Computed values

monoclinic ordered LiBr0.5I0.5 in Cm, (010) surface, 10.8 Å thick film; DFT (LDA); VBM depth below vacuum: 6.62 eV
rhombohedral Pd2Te3 in R-3c, (10-11) surface, 11.5 Å thick film; HISS (remark: doubtful: it includes the strain energy of another functional's geometry); surface energy: 0.44 J m⁻²